DFT results

Calculations on a cobalt monosilicide (110)/BaZrN2(001) junction, fit 2 with r²SCAN+rVV10 (remark: this method failed a lab check: work of separation) yield a work of separation of 1.73 J/m².
With r²SCAN+rVV10 with HSE06 band edges, we obtain for an indium nitride (0001)A/vanadium pentoxide (001) stack a valence offset (film less substrate) of 1.04 eV and a conduction offset (film less substrate) of -1.11 eV.
Calculations on a LaZn5(10-10)/Hf3AlN(001) junction with r²SCAN+rVV10 yield a work of separation of 2.94 J/m², a shortest distance across of 2.41 Å and a contact potential of 0.180 eV.
Calculations on P6/mmm YSi2(10-10) on I-42d CuAlTe2(110) with r²SCAN+rVV10 with HSE06 band edges (remark: this method failed a lab check: a barrier's change between two metals on one substrate) yield an electron barrier of 1.71 eV and a hole barrier of 0.400 eV.
Calculations on a ScPd3(110)/gallium(001) junction with r²SCAN+rVV10 yield a work of separation of 3.41 J/m², a shortest distance across of 2.45 Å and a contact potential of 0.280 eV.
Calculations on a hexagonal In2CaP2(21-30) slab in P6_3/mmc, no. 194 with r²SCAN+rVV10 yield a surface energy of 0.99 J/m².
Calculations on AlAs/Al0.5625Ga0.4375As0.5625P0.4375 on AlAs0.8125P0.1875(001) with HSE06+SOC yield an electron barrier from the first layer into the second of 0.0597 eV, a hole barrier from the first layer into the second of -0.0833 eV, a calculated first layer's gap of 1.94 eV and a calculated second layer's gap of 1.91 eV.
Calculations on a SrN6(001)/MgMoN2(10-12) junction with r²SCAN+rVV10 yield a work of separation of 0.893 J/m², a shortest distance across of 2.24 Å and an interface dipole of 0.425 eV.